Simulation summary

Si2N2O, primary knock-on oxygen atom, sinoite structure, axes c < b < a, PKA bonded to 2 Si, 200-atom supercell, 0 K, recoil about 3° off [010] and 74° from the nearest bond direction, impact parameter 1.6 Å to the Si atom 0.4 Å ahead, single trajectory at 18.8 eV PKA energy
functional: r²SCAN molecular dynamics
potential energy over the perfect crystal's (at 312.31 fs): 11.21 eV

InGaZnO4, recoiling O atom, layered, Ga/Zn-ordered structure, axes b < a < c, bonded to 3 In and 1 Zn, 182-atom cell at 0 K, kicked along [0.54 -0.85 1], 38° from pointing at a bonded neighbour, on a line that passes 0.7 Å from the O atom 4.7 Å ahead, one trajectory after a recoil of 18.8 eV
functional: PBEsol on r²SCAN geometries
remark: not checked against measurements; may be off, as a trajectory didn't conserve energy well
potential energy over the perfect crystal's (at the trajectory's highest frame): 13.46 eV

BN (space group F-43m), recoiling B atom, bonded to 4 N, 184-atom cell at 0 K, kicked about 3° off [111], 3° from pointing at a bonded neighbour, on a line that passes 0.1 Å from the N atom 1.6 Å ahead, one trajectory after a recoil of 39.1 eV
functional: r²SCAN molecular dynamics
potential energy over the perfect crystal's (at 2.13 fs): 9.52 eV
potential energy over the perfect crystal's (at 3 fs): 21.28 eV
potential energy over the perfect crystal's (at 4.51 fs): 17.30 eV
potential energy over the perfect crystal's (at 6.9 fs): 10.10 eV
potential energy over the perfect crystal's (at 10.52 fs): 20.03 eV
potential energy over the perfect crystal's (at 15.48 fs): 25.32 eV